Calculated properties

* Sc2GaC MAX phase: r2SCAN bulk modulus B_0 93 GPa
* HgSnAs2 (No. 122): r2SCAN+rVV10 bulk modulus B_0 58 GPa
* Sc3SbSe6 (No. 12): r2SCAN+rVV10 bulk modulus B_0 48 GPa
* MoFe3Pt4 (No. 123): r2SCAN bulk modulus B_0 225 GPa
* CaTa2O6 (calcium metatantalate) (No. 60): r2SCAN bulk modulus B_0 115 GPa
* Nb4AlC3 MAX phase: r2SCAN bulk modulus B_0 226 GPa
* NaFe4As2 (P42/mnm): r2SCAN bulk modulus B_0 82 GPa
* LiMg6Ni (No. 139): r2SCAN bulk modulus B_0 47 GPa
* CoRhGeO5 (P21/c), no spin: r2SCAN bulk modulus B_0 240 GPa
* niobium gallium carbide MAX phase (No. 194): r2SCAN bulk modulus B_0 188 GPa
* Li7Sr8Mg3Ga8Al14N31 (No. 1): r2SCAN bulk modulus B_0 128 GPa
* Ca2AlNbO6 (P21/c): r2SCAN bulk modulus B_0 189 GPa